Calculated properties

At the r2SCAN level, a pair made of a Si dopant on an Al site and a C dopant on an Al site in alpha-alumina (charge -1, C1 symmetry, local vibrational mode: the highest of 5) (remark: its lab check passed, but had no case like this) shows an isotope shift of the harmonic wavenumber (¹³C in place of ¹²C at the defect's C) of -30.8 cm-1 and an isotope shift of the harmonic wavenumber (³⁰Si in place of ²⁸Si at the defect's Si) of -3.7 cm-1.

According to r2SCAN, a pair made of H in an interstitial position and H in an interstitial position in CuAu-type InGaAs₂ (In and Ga in alternate (001) planes (the real alloy is mostly random), charge 0, Cs symmetry, local vibrational mode: the highest of 4, mainly a stretch of H-H) has an isotope shift of the harmonic wavenumber (D in place of H at both of the defect's H) of -1226.7 cm-1 and a harmonic H/D wavenumber ratio (D in place of H at both of the defect's H) of 1.414.

According to r2SCAN, B on Ga's site next to In on Ga's site in wurtzite GaN (P63mc) (charge +1, C1 symmetry, local vibrational mode: the 8th highest of 9, in a phonon gap) (remark: its lab check passed, but had no case like this) has an isotope shift of the harmonic wavenumber (¹⁰B in place of ¹¹B at the defect's B) of 3.5 cm-1.

At the r2SCAN level, a pair made of a N dopant on an O site and a Ga dopant on a Ge site in argutite (germanium dioxide) (charge +4, C1 symmetry, local vibrational mode: the highest of 2 found about its light atoms, mainly a stretch of O-N) (remark: its lab check passed, but had no case like this) shows an isotope shift of the harmonic wavenumber (¹⁵N in place of ¹⁴N at the defect's N) of -21.9 cm-1 and an isotope shift of the harmonic wavenumber (¹⁸O in place of ¹⁶O at an O 1.26 Å from the defect's N) of -25.2 cm-1.

At the r2SCAN level, B on Ge's site next to P on Ge's site in zinc-blende SiGe (F-43m) (an ordered alloy, charge 0, Cs symmetry, local vibrational mode: the 8th highest of 10, in a phonon gap) (remark: its lab check passed, but had no case like this) shows an isotope shift of the harmonic wavenumber (¹⁰B in place of ¹¹B at the defect's B) of 1.7 cm-1.

According to r2SCAN, a pair made of a Ga dopant on a Si site and C on the Si site in 4H-silicon carbide (4H polytype, charge 0, Cs symmetry, local vibrational mode: the 2nd highest of 3, in a phonon gap) (remark: its lab check passed, but had no case like this) has an isotope shift of the harmonic wavenumber (¹³C in place of ¹²C at the defect's C) of -3.5 cm-1.

At the r2SCAN level, Si on Hf's site next to interstitial O in HfO2 (Pca21) (charge +2, at a 3-fold site of O, C1 symmetry, local vibrational mode: the 3rd highest of 4) (remark: its lab check passed, but had no case like this) shows an isotope shift of the harmonic wavenumber (³⁰Si in place of ²⁸Si at the defect's Si) of -5.9 cm-1 and an isotope shift of the harmonic wavenumber (¹⁸O in place of ¹⁶O at both of the defect's O) of -3.8 cm-1.

According to r2SCAN, Si on Ge's site next to interstitial O in diamond-cubic Ge (Fd-3m) (at the measured lattice, charge 0, Cs symmetry, local vibrational mode: the 3rd highest of 4, mainly a stretch of Ge-Si) has an isotope shift of the harmonic wavenumber (³⁰Si in place of ²⁸Si at the defect's Si) of -11.1 cm-1.

According to r2SCAN, interstitial O in HfZrO4 (Pc) (polar orthorhombic phase, Hf and Zr in alternate (001) planes, charge -2, C1 symmetry, local vibrational mode: the only one) (remark: its lab check passed, but had no case like this; may lie within the host's longitudinal optical band) has an isotope shift of the harmonic wavenumber (¹⁸O in place of ¹⁶O at the defect's O) of -3.7 cm-1.

At the r2SCAN level, C on P's site next to O on P's site in zinc-blende InP (F-43m) (charge 0, Cs symmetry, local vibrational mode: the 3rd highest of 6, mainly a stretch of In-C) (remark: the structure may be metastable in r2SCAN) shows an isotope shift of the harmonic wavenumber (¹³C in place of ¹²C at the defect's C) of -17.8 cm-1.

According to r2SCAN, a pair made of H in an interstitial position and a Ge dopant on an Al site in wurtzite aluminum nitride (P6₃mc) (charge 0, Cs symmetry, local vibrational mode: the highest of 3, mainly a stretch of Ge-H) has an isotope shift of the harmonic wavenumber (D in place of the defect's H) of -486.6 cm-1 and a harmonic H/D wavenumber ratio (D in place of the defect's H) of 1.391.

At the r2SCAN level, Ge on La's site next to interstitial H in hexagonal La2O3 (P-3m1) (charge +2, C1 symmetry, local vibrational mode: the 2nd highest of 3 found about its light atoms, a bend or wag of H across its bond to O) shows an isotope shift of the harmonic wavenumber (D in place of the defect's H) of -233.4 cm-1 and a harmonic H/D wavenumber ratio (D in place of the defect's H) of 1.385.